1. AuNa2AsS4 in Pmn21, No. 31: DFT (PBEsol) average volume per atom 22.9 Å³/atom